First-principles data

Within PBEsol+DMFT, CoPdNi (Imm2) is found to have a largest lasting moment of a d shell in the paramagnet of 1.613 μB, a largest instantaneous moment of a d shell of 1.877 μB and a mass enhancement of the quasiparticles of 4.348.